crystal & space group & system & measured & theory & result \\
\hline
ScAlO3 & R3 & R3 order with 71% unlike pairs & ScAlO3 (perovskite, Pnma): density 4.28 g/cm³ & GGA-PBEsol & calculated density 3.995 g/cm3; mean NN distance 1.929 Å; unit-cell parameter a 5.062 Å; c lattice constant 26.95 Å \\
Ta$_{4}$NbCr$_{3}$C$_{4}$ (tantalum niobium chromium carbide) & Pm & - & - & r²SCAN & calculated density 11.43 g/cm3; mean NN distance 2.061 Å; unit-cell parameter a 4.721 Å; cell length b 3.032 Å; c lattice constant 10.38 Å; β (conventional cell) 92.81 ° \\
Ca$_{4}$BiSbO & I4mm & - & - & GGA-PBEsol & calculated density 4.744 g/cm3; mean NN distance 2.684 Å; unit-cell parameter a 4.658 Å; c lattice constant 16.36 Å; Bi-site bond length averaged over the 9 nearest neighbours 3.308 Å \\
Rb$_{6}$BiAs (rubidium bismuth arsenide) & P4/mmm & - & - & GGA-PBE & calculated density 3.763 g/cm3; mean NN distance 3.824 Å; unit-cell parameter a 6.266 Å; c lattice constant 8.954 Å; mean distance between the Rb site and its first-shell neighbors 4.080 Å \\
NaBiSn$_{2}$O$_{6}$ (sodium bismuth tin oxide) & P4/mmm & - & - & GGA-PBEsol & calculated density 7.142 g/cm3; mean NN distance 2.172 Å; unit-cell parameter a 4.026 Å; c lattice constant 8.110 Å; Sn-site bond length averaged over the 6 nearest neighbours 2.031 Å \\
Cu$_{2}$PI & R-3m & - & - & GGA-PBEsol & calculated density 6.806 g/cm3; mean NN distance 2.492 Å; unit-cell parameter a 3.695 Å; c lattice constant 17.64 Å; Cu-site bond length averaged over the 3 nearest neighbours 2.369 Å \\
ordered Si$_{0.875}$Ge$_{0.125}$ & P-43m & - & - & GGA-PBE & calculated density 2.686 g/cm3; mean NN distance 2.377 Å; unit-cell parameter a 5.501 Å; Ge-site bond length averaged over the 4 nearest neighbours 2.410 Å \\
VTaO$_{4}$ (vanadium tantalum oxide) & Cmc2$_{1}$ & - & - & GGA-PBEsol & calculated density 7.177 g/cm3; mean NN distance 1.937 Å; unit-cell parameter a 3.516 Å; cell length b 15.97 Å; c lattice constant 4.876 Å; V-site bond length averaged over the 7 nearest neighbours 2.121 Å \\